DFT results

Compound  Space group  Case  Functional  Remark  Result
ordered Rb₀.₅K₀.₅AlH₄  #65  -  LDA  doubtful  hole mass (harmonic mean over directions) 0.748 m_e
ZnMg₂O₃  #12  -1% biaxial strain parallel to (010)  PBEsol  -  hole mass (harmonic mean over directions) 1.323 m_e; energy relative to the unstrained cell 2.474 meV/atom; mean in-plane stress, positive in tension -3.656 GPa
ordered In₀.₅Ga₀.₅P  #156  -  PBE  -  hole mass (harmonic mean over directions) 0.163 m_e
In2Al2S3Se  Pm  -1.5% biaxial strain in the (010) plane  PBEsol  -  hole mass (harmonic mean over directions) 0.471 m_e; energy relative to the unstrained cell 3.424 meV/atom; mean in-plane stress, positive in tension -1.661 GPa
PtRbCsI₆  #216  -2.4% biaxial strain parallel to (111)  revTPSS  doubtful  hole mass (harmonic mean over directions) 0.816 m_e
Al₂InSc₃N₆  #5  -1% [001] uniaxial strain  r²SCAN  -  hole mass (harmonic mean over directions) 0.559 m_e; energy relative to the unstrained cell 1.341 meV/atom; uniaxial stress, positive in tension -3.930 GPa
GaMg₆LiO₈  #123  -  vdW-DF-cx  -  hole mass (harmonic mean over directions) 1.415 m_e
NbCo₃Li₂O₈  #186  +1.2% [11-20] uniaxial strain  PBE  doubtful  hole mass (harmonic mean over directions) 3.863 m_e
TaSbO₅  #6  +1.6% biaxial strain parallel to (100)  LDA  -  hole mass (harmonic mean over directions) 1.964 m_e; energy relative to the unstrained cell 5.648 meV/atom; mean in-plane stress, positive in tension 4.825 GPa
Bi2S3  -  sheet, -2% biaxial strain in its plane  r²SCAN  -  hole mass (harmonic mean over directions) 0.537 m_e; energy relative to the unstrained cell 4.311 meV/atom; mean in-plane stress, positive in tension -0.998 N/m
W2Se3S  Cm  +3% biaxial strain in the (100) plane  r2SCAN+rVV10  -  hole mass (harmonic mean over directions) 0.681 m_e; energy relative to the unstrained cell 26.78 meV/atom; mean in-plane stress, positive in tension 6.891 GPa
InYSc₂O₆  #8  -  PBEsol  doubtful  hole mass (harmonic mean over directions) 3.565 m_e